At the HSE06@PBE level, trigonal Al1 As1 In1 P1 (P3m1, No. 156) ((0001) in-plane biaxial strain of -2.4%, no out-of-plane cell relaxation) shows a calculated minimum direct energy gap of 1.411 eV.
At the DFT (PBE) level, rock-salt HfC (Fm-3m, No. 225) shows a DOS within ~0.2 eV of E_F of 0.142 states/eV per atom, a directionally averaged bare plasma frequency of 3.557 eV and a ⟨ρλ⟩ (orientational average) of 27.11 10⁻¹⁶ Ω m².